Within HSE06, an Ag2Ca8Rh(100) slab (C2/m, no. 12) (8.7 Å thick layer) is found to have a calculated bandgap of 0.0 eV.

Within HSE06, an Ag3AuBa3(001) slab (C2/m, no. 12) (15.9 Å thick layer) is found to have a calculated bandgap of 0.0 eV.

The (11-20) surface of YGaSe2 (R-3m) (4.0 Å film) was studied in r²SCAN, where its calculated bandgap equals 2.1 eV.

a Ge3Si3Ta2W(001) slab (C2, no. 5) (13.2 Å thick layer) was studied in r²SCAN, where its calculated bandgap equals 0.0 eV.

The (010) surface of Cd3HgS4 (Pmn21) (14.3 Å film) was studied in HSE06, where its calculated bandgap equals 2.0 eV.

The (11-20) surface of SrZn2F6 (P-31m) (10.6 Å film) was studied in BEEF-vdW, where its calculated bandgap equals 4.4 eV.

a V2W7(10-10) slab (P-3m1, no. 164) (3.8 Å thick layer) was studied in r²SCAN, where its calculated bandgap equals 0.0 eV.

Within PBEsol, a (11-20) thin film of Ga2PdSc4Zn (roughly 9 Å in thickness, a {110} face of the cubic parent, outermost gallium substituted with tin) is found to have a calculated bandgap of 0.0 eV.

a BaCa2Sn(001) slab (Cmcm, no. 63) (4.5 Å thick layer) was studied in r2SCAN+SOC, where its calculated bandgap equals 0.0 eV.

Within HSE06, a CoFe3Pt4(110) slab (P4/mmm, no. 123) (7.6 Å thick layer) is found to have a calculated bandgap of 0.0 eV.

an InPtY2(110) slab (P4/mmm, no. 123) (5.0 Å thick layer) was studied in r²SCAN, where its calculated bandgap equals 0.0 eV.

Within HSE06, a Ca4PSn(101) slab (P4/mmm, no. 123) (4.1 Å thick layer) is found to have a calculated bandgap of 0.0 eV.